Computed values

With PBEsol on r2SCAN geometries, we obtain for Sb_Ni in a-Ni50Zr50 (average over sites) (remark: not checked against measurements; a learned potential made the glass; only 2 sites gave a value) an E_f of the substitutional defect relative to bulk Sb and bulk Ni of -0.23 eV.

Calculations on the reaction Si-Si + HBr → Si-Br + H-Si of one molecule with one Si-Si bond in a-SiOₓ (x = 1.75, Si40O70 model) (breaking one 2.32 Å bond picked to give a low-energy transition state, where the target Si bonds to 3 O and 1 Si and the outgoing Si to 3 O and 1 Si, making angles of 104°, 114° and 115° with the bond being broken) with r2SCAN+rVV10 (remark: the glass is a bond-switching model) yield a ZPE(pre-reaction complex) − ZPE(free molecule) − ZPE(empty glass) of 0.04 eV.

Calculations on the reaction O-InCl2* + H2O → O-InCl(OH)* + HCl (co-reactant's ligand exchange; following O-H* + InCl3 → O-InCl2* + HCl; the grafted In is bonded to one O and one OH of the surface) on hydroxylated rutile SnO2(110), with 4.7 terminal OH and 4.7 bridging OH per nm² (1.29 nm² cell) with transition-state theory on rev-vdW-DF2//r2SCAN+rVV10 (remark: r2SCAN+rVV10 missed its lab check on barriers; sensitive to the slab's thickness; the products lie above the transition state) yield a base-10 logarithm of the per-site rate (s⁻¹, per free site) of barrier crossing from the gas at 1 Torr and 100 °C of -0.2, a base-10 logarithm of the per-site rate (s⁻¹, per free site) of barrier crossing from the gas at 1 Torr and 200 °C of 0.1, a base-10 logarithm of the per-site rate (s⁻¹, per free site) of barrier crossing from the gas at 1 Torr and 300 °C of 0.4, a base-10 logarithm of the per-site rate (s⁻¹, per free site) of barrier crossing from the gas at 1 Torr and 400 °C of 0.6, a lg(k/s⁻¹), adsorbed state → TS, at 100 °C of -0.1 and a lg(k/s⁻¹), adsorbed state → TS, at 200 °C of 2.6.

With r2SCAN on HSE06 geometries, we obtain for Ge on Al's site next to S on N's site in wurtzite AlN (P63mc) (charge +1, spin 1/2, about Cs symmetry, nucleus: S with 3 Al at 2.23 to 2.27 Å and 1 Ge at 2.34 Å, part of the defect, 2.34 Å from the atom with the most spin) (remark: this charge is never the stable one; the isotropic part lacks core polarization) a ³³S Fermi contact hyperfine coupling of -1.98 MHz and a ³³S axial hyperfine coupling constant b (where A∥ = a + 2b) of -0.51 MHz.

Calculations on a complex of N incorporated on the P sublattice and Mg incorporated on the In sublattice in InP (charge -1, atom: Mg with 1 N at 2.10 Å and 3 P at 2.57 Å, part of the defect) with r2SCAN yield a net Bader charge on Mg in the ground state of 1.58 e.

Calculations on a C atom (in C2H6Ga; bonded to 3 H and Ga; one of 2 alike) of the adsorbed product of the step GaMe3 → GaMe2* + Me* on uncovered (111) face of platinum (at a coverage of 0.94/nm²) with RPBE ΔSCF on r2SCAN+rVV10 geometries (remark: not checked against measurements; the program warned about the relaxation's electronic state; the product may have lower forms) yield a work-function-corrected C 1s BE shift (adsorbate-free surface Φ added) relative to C coordinated to 3 H and one Ga in trimethylgallium (TMG) vapor of -1.38 eV.

Calculations on the band of the antisymmetric N-C stretch of CH3 bonded to N (mixed with the rock of CH3 bonded to N; the higher in wavenumber of 2 such; 4 modes per cell) at the reacting site after the step Ta(NMe2)5 → Ta(NMe2)4* + NMe2* on uncovered (0001) face of ruthenium (cell covering 1.0 square nanometres) with r2SCAN+rVV10 (remark: such values missed their lab check in r2SCAN+rVV10; the product may have lower forms) yield a lowest harmonic frequency in the band of 1145 cm⁻¹ and a highest harmonic frequency in the band of 1181 cm⁻¹.

With HSE06 on r2SCAN geometries, we obtain for W_Zn-doped MgZnO2 (Pmc21) at 6.25% site fraction, 1.3×10²¹ W/cm³ (ordered alloy, periodic array of neutral dopants, at the undoped r2SCAN lattice, site symmetry 1, no spin-orbit coupling) (remark: not checked against measurements; another form is close in energy, and other methods may prefer it; the conduction band edge is ill-defined) an energy shift of the lowest minority-spin split CBM level relative to the undoped host of -1.336 eV, a spectral weight (SW) of the lowest-energy minority-spin level arising from CBM splitting of 34 %, a shift due to doping of the second-lowest minority-spin level arising from the splitting of the conduction band minimum (CBM) of 0.499 eV and a minority-spin spectral weight carried by the second-lowest level arising from the splitting of the conduction band minimum (CBM) of 60 %.